We ran r²SCAN on hexagonal Sm3AgSiS7 [P63] and found that its electronic permittivity is 6.84, its ionic permittivity is 8.39, its refractive index is 2.62, its birefringence is 0.031, its reflectance below the gap is 0.200 and its electronic polarisability is 40.6 Å³ per formula unit.
We ran r²SCAN on NaMnAs [P4/nmm] and found that its isochoric specific heat at 298 K is 0.465 J/(g K).
When trigonal CoRe2O8 [P-3m1] is calculated with r²SCAN+U+rVV10, the energy above hull is 0.0 meV/atom, the density is 5.50 g/cm³ and the formation energy with spin-orbit coupling is -1.701 eV/atom. Experiment gives CoRe2O8 (phase not stated) a density of 5.33 g/cm³.
When monoclinic AuV3O9 [C2/c] is calculated with r²SCAN, the highest polar longitudinal frequency is 1060 cm-1.